First-principles data

crystal	case	functional	remark	CQ(⁷⁵As) [MHz]	spin density integrated over the atom's Voronoi cell [electrons]
zinc-blende GaAs	Si-vacancy pair (Si_As–Vac_As), charge -1, spin 1/2, about C1 symmetry, nucleus: As with 4 Ga at 2.44 to 2.48 Å, 2.48 Å from the atom with the most spin	PBEsol on HSE06 geometries	this charge is never the stable one	30.3	0.057